HgSb2 in P-3m1, neutral vacant Hg site (VHg), supercell size: 27 atoms
functional: r2SCAN meta-GGA
average displacement of first-nearest-neighbor atoms away from the defect site: 0.036 Å
maximum displacement of a host atom from its unrelaxed position: 0.038 Å

Be4CdZn3Te8 in P3m1, neutral Te vacancy (site 6 of 8), 48-atom cell
functional: r2SCAN meta-GGA
average displacement of first-nearest-neighbor atoms away from the defect site: -0.422 Å
maximum displacement of a host atom from its unrelaxed position: 0.700 Å

Ba2Pt3PdGe4 in P-4m2, neutral vacant Pt site (VPt) (4-fold site), supercell size: 30 atoms
functional: r2SCAN meta-GGA
average displacement of first-nearest-neighbor atoms away from the defect site: 0.096 Å
maximum displacement of a host atom from its unrelaxed position: 0.159 Å

vacancy-ordered double perovskite cesium tellurium chloride in Fm-3m, neutral vacant Cl site (VCl), supercell size: 36 atoms
functional: r2SCAN meta-GGA
average displacement of first-nearest-neighbor atoms away from the defect site: -0.239 Å
maximum displacement of a host atom from its unrelaxed position: 0.239 Å